| crystal | space group | system | method | remark | net spin moment of the cell [μB] | largest spin moment on one atom [μB] |
|---|---|---|---|---|---|---|
| Mn₂MgO₄ | Fddd, No. 70 | platinum-for-manganese substitution, 1 of 8 replaced | optB88-vdW+U | - | 3.002 | 3.796 |
| AlCd₂LiSe₄ | I4̄, No. 82 | lead-for-aluminum substitution, 1 of 5 replaced | DFT-r2SCAN | - | 1 | 0.144 |
| monoclinic Gd2O3 | C2/m | Sc substituting for Gd (site 1 of 3), 1 in 12 | N12 | - | 77 | 6.740 |
| ZrO2 | Pca21 | V substituting for Zr, 1 in 16 | r2SCAN+D3(BJ)-ATM | - | 1 | 0.812 |
| TiCaO₃ | Imma, No. 74 | neutral vacancy on the titanium sublattice, 40-atom host supercell | DFT-PBEsol | doubtful: the moment doesn't fit the electron count, so bands are partly filled on this k-mesh | 3.778 | 0.451 |
| AlGa₅N₄P₂ | R3, No. 146 | neutral vacancy on the phosphorus sublattice (next to 1 Al and 3 Ga), 24-atom host supercell | DFT-PBEsol | doubtful | 0.161 | 0.011 |
| HCuTlSeO₅ | P2₁/m, No. 11 | lead-for-thallium substitution, 1 of 4 replaced | LDA+U | not the ground state | 3 | 0.639 |
| Pt₂VSSe₅ | - | neutral vacancy on the platinum sublattice (next to 6 Se) in a sheet, 27-atom host supercell | DFT-r2SCAN | - | 3 | 1.469 |